According to r²SCAN, C on B's site in cubic BAs [F-43m] (neutral, 1 unpaired electron) (remark: rough, as its electronic state depends on the k-points) has a distance from C to As (the nearest As) of 2.06 Å and a distance from C to As (the 2nd to 4th nearest As) of 2.08 Å.